Computed values

With harmonic transition-state theory on RPBE//rev-vdW-DF2, we obtain for cyclo[C(CH3)(SiCl3)CHCHCHCH]* → (MeCp)* + SiCl3* on the Sc/Si-terminated ScSi(010) surface (c < a < b setting) (remark: the path may rise further; the barrier may be far too high, as the path may not begin at the reactant's lowest pose; only an estimate, as no saddle converged) a log10 of the reverse reaction rate per site in s⁻¹ at unit coverages and 300 °C of -17.2 and a log10 of the reactive uptake coefficient per gas-surface collision at T = 300 °C of -9.3.
With r²SCAN ΔSCF on r²SCAN+rVV10 geometries, we obtain for a surface Zn atom (bonded to 3 O, and to Cl of the adsorbate; level with the adsorbate-free surface's top heavy atom) beside reacted BCl3 (split into BCl2 (on O and Zn) and Cl (on Zn)) on bare wurtzite ZnO(10-10) (coverage 0.75 per nm²) (remark: its lab check passed, but had no case like this; other products may be lower) a binding energy offset of the zinc 2p3/2 photoemission peak from the substrate's own peak of 0.30 eV, an initial-state Zn 2p3/2 chemical shift referenced to the substrate signal of 0.16 eV and a relaxation contribution to the Zn 2p3/2 chemical shift with respect to the substrate peak of 0.14 eV.
Calculations on an O atom (bonded to 1 In and 2 Ga at 1.85 to 2.08 Å) in amorphous indium gallium zinc oxide with an atomic ratio of In:Ga:Zn = 1:4:1 (defect-free quenched configuration #3) with r²SCAN with semicore states (remark: such values missed their lab check; a learned potential made the glass) yield a ¹⁷O QCC (C_Q) of 4.16 MHz.
With ωB97M-V/SMD//B3LYP-D4, we obtain for the SiON wet-etch step in which H2F3⁻ cleaves the Si-N bond of the model cluster Si(OSiH3)2(NH2)-NHSiH3 in water (1 M etchant, 3 more waters treated explicitly, associative channel) (remark: this method missed its lab check; probably overstates the barrier, as another protonated group would leave first; ωB97M-V's Si-N barriers are far below those from measured etch rates) a gas-phase electronic energy component of the Gibbs free energy of activation at 25 °C of 77.0 kJ/mol, an implicit-solvent correction to the activation free energy at 25 °C of -38.2 kJ/mol, a zero-point energy contribution to the Gibbs free energy of activation at 25 °C of 8.8 kJ/mol, a thermal enthalpy term in the activation free energy at 25 °C of -1.7 kJ/mol and a −TΔ‡S (25 °C) of 3.8 kJ/mol.
Calculations on hafnium-site germanium in HfSiO4 in I4_1/amd (spin-1/2 center with charge +1 and roughly C1 symmetry) with DD-PBE0 on HSE06 geometries yield a net unpaired spin on all germanium atoms combined of 0.00 electrons, a net unpaired spin on all hafnium atoms combined of -0.01 electrons, a net unpaired spin on all oxygen atoms combined of 1.03 electrons and a net unpaired spin on all silicon atoms combined of -0.01 electrons.
With r²SCAN + Landauer transport, we obtain for N in the Σ19 (331)[1-10] symmetrical tilt grain boundary of fcc Cu (solute in interstitial positions, 3.59 per nm² of boundary area) (remark: this method missed its lab check on pure metals' clean boundaries; may not be converged) an added area-specific resistance vs. the undoped boundary of 0.277 fΩ m², a specific resistance (resistance × area) of 0.532 fΩ m², a mean electron reflection probability of 38.1 % and an area-normalised Landauer conductance, G/A of 0.7167 ×10¹⁵ S/m².
With PBEsol on rescaled r²SCAN geometries, we obtain for a free-standing 2.95 nm thick (110) film of TiAl in P4/mmm (21-layer film with Al termination top and bottom, indexed on the four-atom cell, 300 K, I ∥ [001]) (remark: not checked against measurements; functionals differ widely on its moments) a width-normalised ballistic conductance for a chemical potential shift of -0.2 eV of 25.0 G₀/nm, a width-normalised ballistic conductance for a chemical potential shift of -0.1 eV of 24.6 G₀/nm, a width-normalised ballistic conductance for a chemical potential shift of +0.1 eV of 25.3 G₀/nm and a width-normalised ballistic conductance for a chemical potential shift of +0.2 eV of 25.4 G₀/nm.
With r²SCAN ΔSCF, we obtain for a defect pair of a substitutional aluminum atom and a substitutional sulfur atom in diamond (C) (charge -1, atom: Al with 3 C at 1.74 to 1.75 Å and 1 S at 1.99 Å, part of the defect) (remark: such values missed their lab check, which had only other elements; one k-point can split like atoms by about 0.3 eV) an Al 2p core-level binding energy shift relative to substitutional Al on the C site in charge state -1 of 0.61 eV, an Al 2p BE shift due to initial-state effects, relative to the Al-on-C defect at q = -1 of 0.68 eV and a final-state contribution to the Al 2p core-level shift relative to Al on the C site in charge state -1 of -0.07 eV.
With r²SCAN on HSE06 geometries, we obtain for tin-site cadmium in rutile SnO2 (charge 0, spin 1, about D2h symmetry, nucleus: Sn with 6 O at 2.06 Å, 3.72 Å from the atom with the most spin, mean of 4 alike) (remark: the isotropic part lacks core polarization) a ¹¹⁹Sn isotropic hyperfine parameter of 11.6 MHz and an A_dip(¹¹⁹Sn) (A∥ = A_iso + 2A_dip) of -0.26 MHz.
With optB86b-vdW on r²SCAN geometries, we obtain for iridium-site magnesium in IrO2 in P4_2/mnm (Δμi ≤ 0 and vacancy E_f ≥ 0 as the only bounds on the rich limits, no limits from other compounds) (remark: not checked against measurements) a solution energy of Mg under Ir-rich conditions, relative to bulk Mg of -4.12 eV and a solution energy of Mg under O-rich conditions, relative to bulk Mg of -6.96 eV.
Calculations on the reaction Ga(acnac)* + Hacnac(g) → Ga(acnac)2* + H* (on O) (acnac = 4-iminopent-2-en-2-olate) at a top Ga atom (originally bonded to 3 O) on bare β-Ga2O3(010) (1.37 nm² cell) with ωB97M-V//r²SCAN+rVV10 (remark: not checked against measurements; the surface is metastable, as it has a lower form) yield a reaction energy of the ligand's uptake of -2.02 eV.
Calculations on F transport along the Σ5 (001) twist grain boundary in fcc Ir with r²SCAN (remark: this method missed its lab check) yield a Q along [310] (formation + migration) of 2.22 eV, a Q along [-130] (formation + migration) of 2.23 eV, a change in diffusion activation energy from bulk to boundary (direction of lowest activation energy) of -0.72 eV and an activation enthalpy of s·δ·Dgb relative to volume diffusion, lowest-energy direction of -2.31 eV.